Crystal & System & Method & Remark & Result \\
\hline
a-GaZnO (Ga:Zn = 5:1) & Ga atom (bonded to 4 O; 3.06 Å from the defect) at interstitial H (charge -1; as H on metal; nearest metals Zn at 1.6 Å, Ga at 1.7 Å, Ga at 3.0 Å, Ga at 3.1 Å and Ga at 3.6 Å) & r2SCAN & such values missed their lab check; a learned potential made the glass; usually not the lowest form at this charge; the sign means little, as η is near 1 & gallium-71 quadrupolar coupling C_Q 13.6 MHz; quadrupolar asymmetry parameter η$_Q$ 0.98 \\
a-InGaO (In:Ga = 1:5) & Ga atom (bonded to 5 O; to 4 O without the defect; 2.72 Å from the defect) at interstitial H (charge -1; as a hydroxyl; nearest metals Ga at 2.4 Å, Ga at 2.5 Å, Ga at 2.5 Å, Ga at 2.7 Å and Ga at 2.8 Å) & r2SCAN & such values missed their lab check; a learned potential made the glass; metals trap two of the electrons, and in HSE06 such forms are almost never as stable as charge +1; the sign means little, as η is near 1 & gallium-71 quadrupolar coupling C_Q -16.5 MHz; quadrupolar asymmetry parameter η$_Q$ 0.98 \\
amorphous In-Ga oxide (In:Ga = 1:2) & Ga atom (bonded to 5 O; 3.67 Å from the defect) at interstitial H (charge -1; as a hydroxyl; nearest metals Ga at 2.3 Å, In at 2.5 Å, In at 2.5 Å, In at 2.8 Å and Ga at 3.1 Å) & r2SCAN & such values missed their lab check; a learned potential made the glass; metals trap two of the electrons, and in HSE06 such forms are almost never as stable as charge +1; includes a lasting rearrangement of the glass & gallium-71 quadrupolar coupling C_Q 10.8 MHz; quadrupolar asymmetry parameter η$_Q$ 0.08 \\
amorphous Ga$_2$O$_3$ (a-Ga$_2$O$_3$) & Ga atom (bonded to 5 O; 3.23 Å from the defect) at an O vacancy (charge +2; the missing O was bonded to 3 Ga; nearest metals Ga at 2.1 Å, Ga at 2.1 Å, Ga at 2.2 Å, Ga at 3.1 Å and Ga at 3.1 Å) & HSE06 on r²SCAN geometries & such values missed their lab check; a learned potential made the glass & gallium-71 quadrupolar coupling C_Q 15.3 MHz \\